Simulation summary

Q: What does r2SCAN+rVV10 give for monoclinic GaAlSe₃ (Cc)?
A: The magnetic moment per atom is 0.0 μB per atom.

Q: What does DFT-r2SCAN give for monoclinic InPaO₄ (P2/c)?
A: The magnetic moment per atom is 0.0 μB per atom.

Q: What does DFT-r2SCAN give for hexagonal ScZr₇Al₆ (P-6m2)?
A: The magnetic moment per atom is 0.0 μB per atom.

Task: estimate the DFT-r2SCAN result for orthorhombic Mn₃Co₄Ge₆ (Cmm2).
Answer: magnetic moment per atom 0.8 μB per atom

Task: estimate the DFT-r2SCAN result for RbBa7Zr8O24 (Pm-3m).
Answer: magnetic moment per atom 0.0 μB per atom

Q: What does r2SCAN+rVV10 give for rhombohedral K₈H₃O (R-3m)?
A: The magnetic moment per atom is 0.0 μB per atom.

Task: estimate the r2SCAN+rVV10 result for tetragonal Na₄Bi₂S (I4/mmm).
Answer: magnetic moment per atom 0.0 μB per atom

Q: What does DFT-HSE06 give for orthorhombic InS (Pnnm)?
A: The magnetic moment per atom is 0.0 μB per atom.

Q: What does DFT-PBEsol give for B1 HfN?
A: The magnetic moment per atom is 0.0 μB per atom.

Q: What does DFT-r2SCAN give for cubic CuSc₅S₈ (F-43m)?
A: The magnetic moment per atom is 0.0 μB per atom.

Task: estimate the DFT-r2SCAN result for hexagonal Ir₂Sn₃ (P6₃/mmc).
Answer: magnetic moment per atom 0.0 μB per atom

Q: What does DFT-r2SCAN give for hexagonal NaPd₆Ag (P6₃/mmc) (remark: the magnetic order is undecided)?
A: The magnetic moment per atom is 0.1 μB per atom.

Q: What does r2SCAN+rVV10 give for Ta4WMo2As2 (I4/mmm)?
A: The magnetic moment per atom is 0.0 μB per atom.

Task: estimate the DFT-PBEsol result for orthorhombic PdPtInPb (Cmcm).
Answer: magnetic moment per atom 0.0 μB per atom

As measured, NaBa2OsO6 (Fm-3m) has a saturation moment per atom of 0.02 μB (double perovskite).
Task: estimate the DFT-r2SCAN result for cubic NaBa₂OsO₆ (Fm-3m).
Answer: magnetic moment per atom 0.1 μB per atom

Q: What does DFT-r2SCAN give for eta-Mn₃N₂?
A: The magnetic moment per atom is 0.0 μB per atom.

Q: What does DFT-r2SCAN give for orthorhombic Ti₁₂Mo₄N₁₅ (Fmm2)?
A: The magnetic moment per atom is 0.0 μB per atom.

Q: What does HSE06+D3 give for monoclinic Cs₃LiAg₂TeS₂ (P2₁/m)?
A: The magnetic moment per atom is 0.0 μB per atom.

Q: What does DFT-r2SCAN give for trigonal W₄Mo₃Sb₄S₁₄ (P-3)?
A: The magnetic moment per atom is 0.0 μB per atom.

Q: What does r2SCAN+rVV10 give for Sr3Rh2Bi3 (Cmcm)?
A: The magnetic moment per atom is 0.0 μB per atom.

Q: What does r2SCAN+rVV10 give for tetragonal K₂Ag₂PdTe₃ (P4/nmm)?
A: The magnetic moment per atom is 0.0 μB per atom.

Task: estimate the DFT-r2SCAN result for tetragonal Sc₂GeS (P4/nmm).
Answer: magnetic moment per atom 0.0 μB per atom

Task: estimate the DFT-HSE06 result for monoclinic PbCu₇W₈O₃₂ (C2) (remark: the magnetic order is undecided).
Answer: magnetic moment per atom 0.0 μB per atom

Task: estimate the DFT-r2SCAN result for triclinic NaGdGe₂₈Te₆Se₂₄ (P1) (remark: the magnetic order is undecided).
Answer: magnetic moment per atom 0.1 μB per atom